With DFT-PBEsol, we obtain for ZrRhAl5 [P4/mmm] a ΔHf of -0.63 eV per atom.

With DFT (r2SCAN), we obtain for HfVO4 [I-4m2, tetragonal] a ΔHf of -3.18 eV per atom.

Calculations on ScHgIn2 [P4/mmm, tetragonal] with vdW-DF (remark: doubtful: it includes the strain energy of another functional's geometry) yield a ΔHf of -0.26 eV per atom.

Calculations on Cs2RbRuF6 [I4/m, tetragonal] with DFT-PBEsol yield a ΔHf of -2.36 eV per atom.